First-principles data

r2SCAN gives the 197Au Mössbauer spectrum of Zr3AuAl3Si2 (P-62m) a quadrupole splitting (Au) of -0.29 mm/s, a field gradient Vzz (Au) of -2.74 ×10²¹ V/m² and a field gradient's asymmetry (Au) of 0.00.
r2SCAN+rVV10 predicts that KMgPaTe$_{3}$ (P2$_{1}$/m) has a field gradient Vzz (K) of 0.51 ×10²¹ V/m², a field gradient's asymmetry (K) of 0.41, a field gradient Vzz (Mg) of -0.51 ×10²¹ V/m² and a field gradient's asymmetry (Mg) of 0.95.
r2SCAN gives CuAuGa2S4 (I-4) a field gradient Vzz (Au) of 3.40 ×10²¹ V/m² and a field gradient's asymmetry (Au) of 0.00.
r2SCAN predicts that NiIr$_{2}$ (I4/mmm) has a quadrupole coupling size (Ir) of 67.3 MHz and a highest NQR line (Ir) of 33.6 MHz.
r2SCAN with HSE06 band edges predicts that the H vacancy in beta-SrNH has an emission width at 300 K (electron capture at charge 0) of 0.53 eV.
r2SCAN + spin-orbit coupling predicts that Zn$_{2}$FeV$_{3}$O$_{8}$ (R$\bar{3}$m) has a magnetic anisotropy constant of 0.20 MJ/m³ and a magnetic anisotropy energy of 0.046 meV per magnetic atom.
r2SCAN predicts that Ca$_{2}$Pt$_{2}$Ge$_{3}$ (Cmcm) has a field gradient Vzz (Pt) of -14.1 ×10²¹ V/m² and a field gradient's asymmetry (Pt) of 0.45.
r2SCAN predicts that ordered In$_{0.75}$Ga$_{0.25}$ (Cmcm) has an energy above hull of 62 meV/atom.